According to DFT (PBEsol), Zn₂Co₃Hf in P4/mmm has a Debye temperature from elastic wave velocities of 388.8 K.